Simulation summary

Task: estimate the DFT (PBEsol) result for a 6-atom Pd cluster on W(110) (lowest form found, unreacted with the surface) (remark: the same calculation in r2SCAN+rVV10 missed its lab check).
Answer: −E_form per atom of the adsorbed cluster, relative to isolated adatoms (positive = stable) 0.15 eV, ΔE for detaching one adatom to infinite separation on the surface 0.18 eV, energy per atom relative to the bulk metal -0.73 eV, average binding energy per atom of the supported cluster, free-atom reference (positive = bound) 5.17 eV, fragmentation energy into adsorbed clusters of 4 and 2 atoms 0.28 eV and fragmentation energy into adsorbed clusters of 3 and 3 atoms 0.28 eV

Task: estimate the LAK on r²SCAN geometries result for an In atom (neighbours O at 2.05, 2.11, 2.17, 2.18 and 2.25 Å; nearest metal Zn at 3.09 Å; 4.02 Å from the defect) at interstitial H (charge 0; as H on metal; nearest metals In at 2.0 Å, Ga at 2.1 Å, Ga at 2.7 Å, Ga at 2.7 Å and In at 2.8 Å) in amorphous InGaZnO4 quenched at 3 K/ps (remark: a learned potential made the glass; the structure isn't a minimum in HSE06; the isotropic part lacks core polarization; this form is never the stable one in HSE06).
Answer: isotropic ¹¹⁵In HFCC -25.0 MHz, A_min(¹¹⁵In) (hyperfine principal value of smallest magnitude) -24.0 MHz, ¹¹⁵In A-tensor principal value (middle by absolute value) -25.5 MHz and ¹¹⁵In hyperfine coupling tensor principal component (largest in magnitude) -25.6 MHz